Simulation summary

r2SCAN shifted to the HSE06 gap gives the barium bismuth oxide Ba<sub>2</sub>BiO<sub>4</sub> (C2) a threshold energy for direct absorption of 10 per micrometer of 1.43 eV and an ideal solar cell efficiency for a 0.5 μm thick absorber with direct absorption only of 11.5 %.

DFT-r2SCAN predicts that ordered VW<sub>0.5</sub>Mo<sub>0.5</sub> (P4/mmm) has a reflectance (λ = 450 nm) of 57 %, a reflectance (λ = 550 nm) of 58 %, a reflectance (λ = 633 nm) of 58 % and a reflectance (λ = 650 nm) of 58 %.